First-principles data

RuSi (Pm-3m), interstitial Si, Si-Si dumbbell on Si's site, oriented about ⟨02-1⟩ by r²SCAN + dilute-defect thermodynamics (remark: not checked against measurements) → effective defect formation energy E_f,eff from the local Arrhenius slope of concentration at 300 °C, stoichiometric compound 6.45 eV, apparent activation energy of defect formation at 300 °C for a 0.2 at.% Ru excess 6.90 eV, apparent activation energy of defect formation at 300 °C for a 0.2 at.% Si excess 6.00 eV
Al3Sc intermetallic (Pm-3m, No. 221), native Al interstitial (Al_i), most stable open-site configuration found, dumbbells excluded by RPBE + dilute-defect thermodynamics (remark: not checked against measurements) → effective defect formation energy E_f,eff from the local Arrhenius slope of concentration at 300 °C, stoichiometric compound 2.83 eV, apparent activation energy of defect formation at 300 °C for a 0.2 at.% Al excess 2.46 eV, apparent activation energy of defect formation at 300 °C for a 0.2 at.% Sc excess 3.21 eV
Al3Hf intermetallic (I4/mmm, No. 139), native Hf interstitial (Hf_i), Strukturbericht D0_22, non-split, open-site interstitial, lowest E_f of those found by r²SCAN + dilute-defect thermodynamics (remark: not checked against measurements) → effective defect formation energy E_f,eff from the local Arrhenius slope of concentration at 300 °C, stoichiometric compound 3.53 eV, apparent activation energy of defect formation at 300 °C for a 0.2 at.% Al excess 5.27 eV, apparent activation energy of defect formation at 300 °C for a 0.2 at.% Hf excess 2.81 eV
Ru2Al3 intermetallic (I4/mmm, No. 139), Ru-on-Al antisite defect (RuAl), Wyckoff site with 4 equivalent positions per conventional cell, point symmetry 4mm by PBEsol + dilute-defect thermodynamics (remark: not checked against measurements; uses lower magnetic states in which it wasn't relaxed) → effective defect formation energy E_f,eff from the local Arrhenius slope of concentration at 300 °C, stoichiometric compound 1.84 eV, apparent activation energy of defect formation at 300 °C for a 0.2 at.% Al excess 3.68 eV, apparent activation energy of defect formation at 300 °C for a 0.2 at.% Ru excess -0.01 eV